Calculated properties

compound, space group, case, functional, remark, total magnetic moment per atom [μ_B/atom]
C₂₀H₁₂N₄NiS₈, P1̄, under 1 GPa pressure, HSE06+D3(BJ), -, 0.04
Ni₂FeB, Pnma, "under biaxial strain of +1.5% in the (001) plane, other dimensions fixed", LDA, -, 0.68
Mn₂SeTe, Pmmn, biaxially strained by +1% in the (001) plane, r²SCAN, not the ground state, 2.49
Ruddlesden–Popper Sr3V2O7, I4/mmm, at 4.5 GPa, MS-B86bl, -, 0.17
VCoSc₂O₆, R3, -, HLE16, -, 0.40
cesium hexafluoromanganate(IV), P3̄m1, -, r²SCAN, -, 0.33
Fe3Ir2PdNi6, Pmm2, -2.4% biaxial strain in the (001) plane, HSE06, -, 1.38
Co3GeSi, Cmcm, spins alternating (100) planes, LDA, -, 0.00
Sn₂Fe₂Ag₄Se₇S, Pm, under 2 GPa pressure, r²SCAN, -, 0.00
gadolinium cuprate, I4/mmm, [100] axis strained uniaxially by -2.4%, HSE03, -, 1.99
Ga₅Co₆Ge, Cmmm, spins antiparallel between neighbouring (001) planes, PBEsol, -, 0.00
Pt₆Ni₂Co₃Rh, I4/mmm, -, LDA (VWN), -, 0.71
AgTi₂, Cmmm, -, r²SCAN, -, 0.82
FeNaRb₂Br₆, Immm, 120° spin spiral, HSE06, -, 0.00
Al₅RuU, P4/mmm, -, HSEsol, not the ground state, 0.30
ZnRuMnMo, F4̄3m, fixed MoMnFeZn cell, TM, -, 0.22